DFT results

[harmonic transition-state theory on r2SCAN+rVV10//rev-vdW-DF2] surface reaction H2O* + Cl* ⟶ HCl* + OH* on the Mo(110) slab (remark: the same calculation in rev-vdW-DF2 missed its lab check on barriers; the saddle is mainly another motion than the bond's breaking): log10 of the forward rate constant in s⁻¹ (200 °C, per site at unit coverages) = -1.7, log10 of the forward rate constant in s⁻¹ (300 °C, per site at unit coverages) = 0.7, log10 of the forward rate constant in s⁻¹ (400 °C, per site at unit coverages) = 2.5, log10 of the backward rate constant in s⁻¹ (300 °C, per site at unit coverages) = 9.2